Computed values

Y3RhZn2 [Cmmm] / r2SCAN / ρ_a(300 K) 39 micro-ohm cm / b-axis resistivity at 300 K 40 micro-ohm cm / c-axis resistivity at 300 K 44 micro-ohm cm